Computed values

r²SCAN on HSE06 geometries run on cubic Y2O3 [Ia-3, #206], Y-site Sn, charge -2, spin 1/2, on the Y site with 6 O at a mean 2.28 Å, about C3 symmetry, nucleus: O with 3 Y at 2.18 to 2.29 Å and 1 Sn at 2.39 Å, 2.39 Å from the atom with the most spin, mean of 3 alike (remark: this charge is never the stable one; in a test radical the isotropic part was over 25% off the all-electron value) finished: isotropic ¹⁷O hyperfine constant A_iso = -1.67 MHz, ¹⁷O dipolar hyperfine coupling T (A∥ = a_iso + 2T) = -3.72 MHz
hybrid DFT (HSE06) run on regular Hf–O bond near the interface of orthorhombic-phase Hf0.5Zr0.5O2(100) on amorphous SiO2, 0.2 Å into the orthorhombic Hf0.5Zr0.5O2 from interface 1, total charge 0, reaction: among the atoms of Hf-O + HF, a step that breaks Zr-O, Hf-O, Hf-O, Hf-O, Si-O and F-H and forms Zr-O, Hf-O, Hf-O, Si-F and O-H (remark: one path at one site in one model; a more direct path may be much lower; an end point may not be fully relaxed; not checked against measurements) finished: forward energy barrier = 1.50 eV
hybrid DFT (HSE06) run on lanthanum-doped Hf0.25Zr0.75O2 in the polar Pca2_1 phase, La on 12.5% of cation sites with compensating V_O on 3.12% of O sites, σ = 0, Zr21Hf7La4O62 SQS (one configuration), monodomain, direction 1 = longest axis, direction 3 = +P defined from the fluorite structure (remark: not checked against measurements; the polar phase is strongly distorted) finished: elastic stiffness coefficient c11 (Voigt notation) = 263 GPa, elastic stiffness coefficient c22 (Voigt notation) = 374 GPa, elastic stiffness coefficient c33 (Voigt notation) = 359 GPa, elastic stiffness coefficient c23 (Voigt notation) = 125 GPa, elastic stiffness coefficient c13 (Voigt notation) = 77 GPa, elastic stiffness coefficient c12 (Voigt notation) = 104 GPa
hybrid DFT (HSE06) run on HfSiO4 [I41/amd, #141], O-site N, total magnetization (μB): 1 for q = 0, 0 for q = -1 (remark: from an extrapolated curve; such barriers missed their lab check, and real ones can be far lower) finished: hole capture barrier Eb (classical, CCD, initial charge state q = -1) = 0.41 eV
hybrid DFT (HSE06) run on m-HfO2, Cu–La defect pair (Cu_i–La_Hf), charge +1, spin 1/2, about C1 symmetry, nucleus: La with 7 O at 2.23 to 2.46 Å, part of the defect, 3.07 Å from the atom with the most spin finished: N↑ − N↓ in the atom's Voronoi cell = -0.002 electrons, atomic d spin population ρd (PAW sphere) = -0.001 electrons
rev-vdW-DF2 run on surface reaction SiH3Cl* → SiH3* + Cl* on silicon-terminated TaSi2(10-12) precovered with 3.9 N(CH3)2/nm², surface cell area 1.53 nm² (remark: this method missed its lab check on clean surfaces' barriers; the layer rearranges into a higher form than its reference, and a lower one may exist) finished: apparent activation energy relative to the gas-phase reactant = 0.64 eV
RPBE on r²SCAN geometries run on VN [P-6m2, #187], diffusion of interstitial Re (remark: not checked against measurements; a lower path may be missing) finished: Em (3D) = 2.27 eV, dissolution energy of Re at the rate-limiting saddle point (reference: bulk rhenium) = 13.30 eV
LAK on r²SCAN geometries run on amorphous In-Ga mixed oxide with a molar In-to-Ga ratio of 1:1, O atom (bonded to 1 In and 2 Ga; 3.71 Å from the defect) at interstitial H (charge -1; as a hydroxyl; nearest metals In at 2.4 Å, Ga at 2.6 Å, In at 2.8 Å, Ga at 3.1 Å and Ga at 3.3 Å) (remark: such values missed their lab check; a learned potential made the glass; metals trap two of the electrons, and in HSE06 such forms are almost never as stable as charge +1) finished: ¹⁷O quadrupolar coupling constant C_Q = 4.73 MHz
optB88-vdW//rev-vdW-DF2 run on reaction Co(acac)2(g) + 1/2 chd(g) → Co(s) + 9/2 C2H4(g) + 4 CO(g), acac: acetylacetonate, chd: 1,3-cyclohexadiene (remark: this method missed its lab check, putting depositions too far uphill) finished: electronic reaction energy ΔEr = 6.74 eV, ΔrG at 200 °C, pi = 1 bar for every gas = 0.71 eV, ΔrG at 300 °C, pi = 1 bar for every gas = -0.42 eV, ΔrG at 400 °C, pi = 1 bar for every gas = -1.53 eV
hybrid DFT (HSE06) run on m-ZrO2, N–Ca defect pair (N_O–Ca_Zr), global-minimum configuration found for each charge state (remark: the supercell may bias an open shell's anisotropy; not checked against measurements) finished: (+3/+2) charge transition level above the VBM at -1.5% hydrostatic volume change = 1.115 eV, (+3/+2) charge transition level above the VBM at +1.5% hydrostatic volume change = 1.275 eV, defect level E(+3/+2) − Ev, (001) biaxial strain of -2% = 1.202 eV, defect level E(+3/+2) − Ev, (001) biaxial strain of +2% = 1.289 eV, defect level E(+3/+2) − Ev, uniaxially stressed along [100] to -1% strain = 1.207 eV, defect level E(+3/+2) − Ev, uniaxially stressed along [100] to +1% strain = 1.163 eV
r²SCAN+rVV10//rev-vdW-DF2 run on elementary step Ni(cyclo[CCHCHCHCH])(NO)* → Ni(NO)* + cyclo[CCHCHCHCH]* over NiAl(100) with Al termination (remark: this method puts whole depositions too far uphill; an adsorbate's ring lies on the surface, and has nearly left its metal) finished: reaction energy E_rxn, non-interacting separate adsorbates = 0.26 eV
RPBE ΔSCF on r²SCAN+rVV10 geometries run on clean (001) face of TiSi2 in the C54 structure, C atom (in C6H18HfN3; bonded to 3 H and N; C-N 1.47 Å; one of 5 alike) of reacted HfCp(NMe2)3 (split into C6H18HfN3 (on Si and Ti) and C5H5 (on Ti)), surface coverage 0.64 nm⁻² (remark: its lab check passed, but had no case like this; the thin slab distorts; the surface is metastable, as it has a lower form; other products may be lower) finished: EB(C 1s) (EF = 0, calibrated to one experimental line) = 285.51 eV
HSE06 on r²SCAN geometries run on a-InGaZnO4 (cooling rate 270 K/ps), Ga atom (neighbours O at 1.84 and 1.84 Å; H at 1.66 Å; nearest metal Zn at 2.71 Å; 1.34 Å from the defect) with the most spin in its sphere at an O vacancy holding one H (charge 0; as H on metal; the missing O was bonded to 1 In, 1 Ga and 1 Zn; nearest metals Ga at 1.3 Å, Zn at 2.2 Å, In at 2.3 Å, In at 3.1 Å and Ga at 3.5 Å) (remark: not checked against measurements; a learned potential made the glass; it may ionize in a larger cell; this method's Ga and In couplings were 30 to 70% too small in two measured radicals; the isotropic part lacks core polarization; this form is never the stable one in HSE06) finished: Fermi contact term of the ⁶⁹Ga nucleus = 1669 MHz, principal ⁶⁹Ga hyperfine coupling constant of smallest magnitude = 1589 MHz, principal ⁶⁹Ga hyperfine coupling constant of intermediate magnitude = 1598 MHz, principal value of A(⁶⁹Ga) with the largest magnitude = 1820 MHz
PBEsol on HSE06 geometries run on HfO2 on (001)-oriented Si, O vacancy (charge 0; 6.6 Å into the amorphous HfO2 from the interface; nearest its centre are Hf at 1.6 Å, Hf at 2.0 Å and Hf at 2.4 Å) in a stack (remark: atoms' shifts narrowly missed their lab check; one small model of the interface) finished: initial-state Hf 4f binding energy shift due to the defect, for a single atom 1.6 Å from the defect centre = -0.11 eV, initial-state Hf 4f binding energy shift due to the defect, for a single atom 2.0 Å from the defect centre = 0.03 eV, initial-state Hf 4f binding energy shift due to the defect, for a single atom 2.4 Å from the defect centre = -0.24 eV, initial-state O 1s binding energy shift due to the defect, for a single atom 2.4 Å from the defect centre = 0.44 eV, initial-state O 1s binding energy shift due to the defect, for a single atom 2.5 Å from the defect centre = 0.18 eV, defect-induced O 1s XPS binding energy shift in the initial-state approximation, averaged over 2 atoms located 2.8 Å from the center of the defect = 0.03 eV
PBEsol ΔSCF on r²SCAN+rVV10 geometries run on α-quartz SiO2(10-10) with 7.6 vicinal silanols per nm², F atom (in F5W; bonded to W; accepting an H bond from O; one of 5 alike) of the adsorbed product of the step O-H* + WF6 → O-WF5* + HF, surface coverage 0.76 nm⁻² (remark: not checked against measurements; the product may have lower forms) finished: F 1s core-level shift (CLS) from the line of F bound to W in gas-phase WF6 = -1.30 eV
DD-r²SCAN + one-dimensional multiphonon theory with HSE06 coupling run on MgO, Mg-site Au, total magnetization (μB): 0 for q = +3, 1 for q = +2 (remark: other routes probably dominate; the repulsion is overstated; such values missed their lab check badly, and real capture can be far faster) finished: direct multiphonon hole capture cross-section at 300 K, charge state +2 = 5.9e-24 cm²
PBEsol on HSE06 geometries run on AlN, vacancy–S defect pair (v_Al–S_N), charge +1, spin 3/2, about Cs symmetry, nucleus: Al with 4 N at 1.88 to 1.90 Å, 1.9 Å from the atom with the most spin, mean of 2 alike (remark: the ground state is unsure; the isotropic part lacks core polarization) finished: ²⁷Al isotropic hyperfine coupling constant = -7.16 MHz, b(²⁷Al) = (A∥ − A_iso)/2 = 0.35 MHz
RPBE//rev-vdW-DF2 run on RuO(CH2CHCHCH2) on the (10-15) surface of ruthenium precovered with 8.9 oxygen atoms per nm², surface cell area 1.35 nm² (remark: the same calculation in rev-vdW-DF2 missed its lab check on clean surfaces; the layer rearranges into a higher form than its reference, and a lower one may exist; a bond is so stretched that an adsorbate may be little more than its pieces; the search may have missed a lower arrangement of the layer) finished: adsorption energy relative to that on the clean surface (positive = destabilized) = 2.61 eV
harmonic transition-state theory on RPBE//rev-vdW-DF2 run on *CH2N(CH)CH2CH2N → *CHN(CH)CH2CH2N + *H on the Co/Si-terminated CoSi2(110) facet finished: log₁₀ of the forward rate constant kf (s⁻¹) at 200 °C = 8.6, log₁₀ of the forward rate constant kf (s⁻¹) at 300 °C = 9.5, log₁₀ of the forward rate constant kf (s⁻¹) at 400 °C = 10.1, log10 of the reverse rate constant in s⁻¹ at 300 °C, per site at unit coverages = 7.7
HISS run on rutile SnO2 [P42/mnm], Cu on Sn's site, net spin 3 μB at charge 0 and 2 μB at charge -1 (remark: the spin is unsure; from an extrapolated curve; such barriers missed their lab check, and real ones can be far lower) finished: classical electron capture barrier at charge 0 from the configuration coordinate diagram = 0.43 eV, hole capture barrier Eb (classical, CCD, initial charge state q = -1) = 0.01 eV
DFT (PBEsol) run on Rh [Fm-3m], kink in the step along [011] on the (100) surface, unreconstructed, from the vicinal (29 -5 3) surface with kinks 10.7 Å apart and terraces 9.7 Å wide, for the Rh atom with 6 neighbours within 3.20 Å finished: outward displacement from the bulk position normal to the vicinal surface = -0.16 angstrom, mean bond strain with respect to the bulk crystal = -2.9 %, centre of gravity of the occupied d states referenced to the Fermi energy = -2.21 eV
ωB97M-V//ωB97X-D3(BJ) run on gas-phase addition Rh(Me-amd)(CO)2 + SiH2Cl2 = Rh(Me-amd)(SiH2Cl)Cl(CO)2, Me-amd: N,N'-dimethylacetamidinate (remark: this method missed its lab check on transition metals' reaction enthalpies; the path may end in a higher isomer of the product) finished: heat of reaction ΔH at 298 K = -3.4 kJ mol⁻¹, Gibbs free energy change for the reaction at 100 °C and 1 bar = 64.9 kJ mol⁻¹, Gibbs free energy change for the reaction at 200 °C and 1 bar = 83.7 kJ mol⁻¹, Gibbs free energy change for the reaction at 300 °C and 1 bar = 102.4 kJ mol⁻¹, Gibbs free energy change for the reaction at 400 °C and 1 bar = 121.0 kJ mol⁻¹
r²SCAN+rVV10 run on CdF2(111), reaction Cd* + 2 F* + HCOOH(g) → Cd vacancy + CdF(HCOO)(g) + HF(g) at a top Cd atom (originally bonded to 7 F), 1.50 nm² cell (remark: this method missed its lab check on which materials etch) finished: overall reaction energy per atom removed = 4.42 eV
HSE06 on r²SCAN geometries run on a-Ga2O3, Ga atom (bonded to 5 O; 3.27 Å from the defect) at an O vacancy (charge +2; the missing O was bonded to 3 Ga; nearest metals Ga at 1.7 Å, Ga at 2.0 Å, Ga at 2.8 Å, Ga at 3.3 Å and Ga at 3.3 Å) (remark: such values missed their lab check; a learned potential made the glass; includes a lasting rearrangement of the glass) finished: ⁷¹Ga QCC (C_Q) = 23.2 MHz